{"formula": "stannite-type Cu2CdSiTe4", "xc": "r2SCAN+rVV10", "ω_max [1/cm]": 363, "frequency of the uppermost LO branch as q → 0 [1/cm]": 363, "centroid of the phonon DOS [1/cm]": 141, "Debye temperature ΘD based on the mean phonon frequency ⟨ω⟩ [K]": 270, "width of the largest phonon bandgap [1/cm]": 144, "zero-point vibrational energy (ZPVE) [meV per atom]": 26.2}
{"formula": "LiTaTeO6", "sg": "R3", "xc": "r2SCAN", "ω_max [1/cm]": 940, "frequency of the uppermost LO branch as q → 0 [1/cm]": 935, "centroid of the phonon DOS [1/cm]": 401, "Debye temperature ΘD based on the mean phonon frequency ⟨ω⟩ [K]": 768, "width of the largest phonon bandgap [1/cm]": 112, "zero-point vibrational energy (ZPVE) [meV per atom]": 74.5}
{"formula": "Zr6C3N2", "sg": "C2/m", "xc": "r2SCAN", "ω_max [1/cm]": 640, "centroid of the phonon DOS [1/cm]": 346, "Debye temperature ΘD based on the mean phonon frequency ⟨ω⟩ [K]": 664, "width of the largest phonon bandgap [1/cm]": 131, "zero-point vibrational energy (ZPVE) [meV per atom]": 64.3, "specific isochoric heat capacity cv at T = 298 K [J/(g K)]": 0.350}
{"formula": "RbUBr6", "sg": "R-3", "xc": "r2SCAN+rVV10", "ω_max [1/cm]": 230, "frequency of the uppermost LO branch as q → 0 [1/cm]": 229, "centroid of the phonon DOS [1/cm]": 94, "Debye temperature ΘD based on the mean phonon frequency ⟨ω⟩ [K]": 180, "width of the largest phonon bandgap [1/cm]": 74, "zero-point vibrational energy (ZPVE) [meV per atom]": 17.5}